Computed values

According to HISS, a regular Ge–O bond in the interfacial region of HfO<sub>2</sub> on Ge(001) (0.0 Å into the Ge from interface 1, the upper (001) face of Ge against HfO2, total charge 0, reaction: Ge-O + H2 → Ge-H + H-O) (remark: one path at one site in one model; the bonds that change differ from those named; an end point may not be fully relaxed; the path dips below its end; not checked against measurements) has a reverse reaction barrier of 1.77 eV.
According to r2SCAN+rVV10, acetic acid adsorbed on amorphous Ta2O5 with 4.7 OH per nm² (coverage 0.79 per nm², reacted: split into C2H3O2 (on Ta) and H (on O), 1 O-H bond opened) (remark: not checked against measurements; one small patch, and a learned potential made the glass; the surface is metastable, as it has a lower form; other products may be lower) has a reactive adsorption energy from the gas (negative if exothermic) of -1.50 eV.
According to DFT-HSE06, substitutional Lu on the Mo site in freestanding 2H-MoS<sub>2</sub> monolayer (remark: such sites, shapes and spins missed their lab check) has a distance from Lu to the nearest S atom, charge state q = +1 of 2.56 Å, a Bader charge of the Lu atom in charge state +1 of 1.79 e, a distance from Lu to the nearest S atom, charge state q = 0 of 2.58 Å, a Bader charge of the Lu atom in charge state 0 of 1.77 e, a distance from Lu to the nearest S atom, charge state q = -1 of 2.57 Å and a Bader charge of the Lu atom in charge state -1 of 1.76 e.
At the r2SCAN+rVV10 level, the etch step (*N)2(*NH)Si(OCH3) + HCl(g) → (*N)2(*NH)SiCl + CH3OH(g) (HCl replacing OCH3) on NH<sub>2</sub>/NH-terminated β-Si<sub>3</sub>N<sub>4</sub>(0001) (6.0 NH<sub>2</sub>/nm², 6.0 NH/nm²) (1.50 nm² cell) shows a r(Si–Cl) (newly formed bond, product) of 2.10 Å.
According to HSE06 ΔSCF, the mean line of the regular O atoms inside the amorphous SiO2 in a stack of a-SiO<sub>2</sub> on (001)-oriented β-Ga<sub>2</sub>O<sub>3</sub> (remark: one small model of the interface; includes this model's interface dipole) has an O 1s XPS chemical shift from the mean line in the interior of the β-Ga<sub>2</sub>O<sub>3</sub> layer of 0.85 eV.
At the LDA on r2SCAN+rVV10 geometries level, a parallel-plate capacitor of wurtzite-type Al<sub>0.67</sub>Sc<sub>0.33</sub>N(0001) with both Pt(111) plates grounded (8 cation planes thick, ordered alloy with zigzag chains of the rarer cation, fcc Pt strained to fit the film, abrupt single-domain model, with W in place of the metal of the electrode's first plane at its top interface, at the bottom electrode) (remark: the same calculation in r2SCAN+rVV10 missed its lab check; an electrode reconstructed; includes any change in the interface's bonding) shows an n-type Schottky barrier for P away from the electrode relative to P toward it of -0.43 eV.
At the LAK on r2SCAN geometries level, a Zn atom (with a share of the trapped electrons; neighbours O at 2.01, 2.07 and 2.07 Å; nearest metal Ga at 2.40 Å; 1.41 Å from the defect) at an O vacancy with one H 3.6 Å away (charge -1; as H on metal; the missing O was bonded to 2 In and 1 Zn; the metals nearest to the vacant site are Zn at 1.4 Å, Ga at 1.5 Å, In at 2.4 Å, Zn at 2.9 Å and Zn at 3.5 Å) in amorphous InGaZnO4 (cooled at 3 K/ps) (remark: such values missed their lab check; a learned potential made the glass; metals trap two of the electrons, and in HSE06 such forms are almost never as stable as charge +1) shows a ⁶⁷Zn quadrupolar coupling constant C_Q of -25.3 MHz and an asymmetry parameter η of the electric field gradient tensor of 0.51.
According to DFT-HSE06, Co replacing Al in aluminium nitride (charge -2, spin 1, about C1 symmetry, nucleus: Co with 4 N at 2.06 to 2.14 Å, part of the defect and with the most spin) has a spin-up minus spin-down electron count in the atom's Voronoi cell of 1.943 electrons, a s-orbital spin population in the atom's PAW sphere of 0.010 electrons, a p-projected spin magnetization within the atom's PAW sphere of 0.031 electrons and a d-projected spin magnetization within the atom's PAW sphere of 1.872 electrons.